DFT results

When hafnium tin platinum sulfide (Hf₂SnPtS₈) (space group #156) is calculated with rVV10, the hole mass (harmonic mean over directions) is 1.581 m_e, the shear modulus (Hill average) is 25.64 GPa, the Young's modulus (Hill average) is 63.92 GPa, the elastic constant C11 is 143.0 GPa and the elastic constant C12 is 34.28 GPa.

When LiBC4N4 (space group P-43m) is calculated with PBEsol, the volume is 16.6 Å³ per atom.